Computed values

DFT-LDA run on trigonal magnesium zinc oxide MgZnO₂ (P3m1), (11-20) surface, thickness t = 8.2 Å finished: ionization potential = 6.10 eV
HSE run on nantokite (CuCl), (110) surface, thickness t = 9.4 Å finished: ionization potential = 6.44 eV
r²SCAN run on LiBr, (001) film, about 14 Å thick finished: ionization potential = 6.90 eV
GGA-PBEsol run on hexagonal WO₃ (P6/mmm), (11-20) surface, thickness t = 8.7 Å finished: ionization potential = 6.80 eV
HSEsol run on cubic calcium chloride CaCl₂ (Fm-3m), (110) surface, thickness t = 11.7 Å finished: ionization potential = 7.10 eV
PBEsol+D3 run on InGaAlAs3 (P3m1), (11-20) surface, 4.1 Å film finished: ionization potential = 5.37 eV
optB86b-vdW run on CdIn2Se4 (I-42m), (101) surface, 15.9 Å film finished: ionization potential = 5.88 eV
GGA-PBE run on scheelite-type MoCaO₄, (001) surface, thickness t = 5.8 Å finished: ionization potential = 7.44 eV